{"formula": "2H-WSe2 (space group P63/mmc) with Fe replacing 4.17% of the W atoms (6.7×10²⁰ cm⁻³)", "case": "bulk layered crystal, periodic array of neutral dopants, at the undoped r2SCAN+rVV10 lattice, third-lowest competing form, site symmetry mm2", "xc": "r²SCAN+rVV10", "remark": "not checked against measurements", "energy relative to the preferred form with site symmetry -6m2 [eV]": 0.280, "mean nearest-neighbor distance of Fe [Å]": 2.416, "shortest nearest-neighbor distance of Fe [Å]": 2.346, "longest nearest-neighbor distance of Fe [Å]": 2.451, "displacement of Fe from the lattice site [Å]": 0.26}